Formula; Symmetry; Theory; Remark; Enthalpy of mixing ΔH_mix from the Cmmm end members InBiO4 and InPO4 [meV/atom]
In2BiPO8; Immm; PBEsol; doubtful: the cell and its end members may not have kept one structure; 32.87